DFT results

| formula | symmetry | case | method | heat of solution of Sn [eV] | heat of solution of Sn at saturation [eV] | change of volume by one atom of Sn [Å³] |
|---|---|---|---|---|---|---|
| FeSi2 | P4/mmm | dilute Sn solute | r2SCAN meta-GGA | 1.74 | 1.74 | 9.7 |
| Co25Ni4 | I-43m | dilute Sn solute | r2SCAN meta-GGA | 0.04 | 0.45 | 7.7 |
| Ti<sub>5</sub>HfC<sub>5</sub> | C2/m | dilute limit of Sn doping | r2SCAN meta-GGA | 3.01 | 3.78 | 4.3 |
| Ru<sub>3</sub>Mo | P6<sub>3</sub>/mmc | dilute limit of Sn doping | r2SCAN meta-GGA | 0.02 | 0.22 | 6.0 |
| Zr<sub>4</sub>C<sub>3</sub> | C2/m | dilute limit of Sn doping | r2SCAN meta-GGA | 2.34 | 3.74 | 23.2 |
| C49 zirconium disilicide | - | dilute limit of Sn doping | GGA-PBEsol | 0.50 | 0.50 | 8.6 |
| Ir<sub>3</sub>Co<sub>4</sub> | Immm | dilute limit of Sn doping | r2SCAN meta-GGA | -0.03 | 0.48 | 6.5 |
| Ta<sub>4</sub>C<sub>2</sub>N | R-3m | dilute limit of Sn doping | r2SCAN meta-GGA | 2.73 | 2.73 | 2.9 |